Computed values

r2SCAN run on HfTaIr₂SnBi (space group P4̄m2, #115) finished: energy of formation = -0.64 eV per atom